DFT results

| Formula | Symmetry | Case | Method | Computed band gap [eV] | lab value |
|---|---|---|---|---|---|
| t-zirconium oxide | - | -1% uniaxial strain along [110] | DFT-PBEsol | 4.01 | unstrained ZrO2 (tetragonal, P42/nmc): band gap = 5.8 eV |
| Pb3Cl5Br | Cmc21, orthorhombic | at 4.5 GPa | HSE06@PBE | 3.63 | - |